## low-density a-InGaZnO4 (ρ = 5.24 g/cm³), Ga atom (with a share of the trapped electrons; neighbours O at 1.84, 1.91 and 1.91 Å; nearest metal In at 2.67 Å; 1.42 Å from the defect) at an O vacancy (charge 0; the missing O was bonded to 1 In, 1 Ga and 1 Zn; nearest metals In at 1.4 Å, Ga at 1.4 Å, Zn at 2.6 Å, Zn at 3.4 Å and Zn at 3.5 Å)
LAK on r²SCAN geometries results
remark: such values missed their lab check; a learned potential made the glass
NQCC C_Q for Ga-71: -17.5 MHz
EFG asymmetry parameter η: 0.69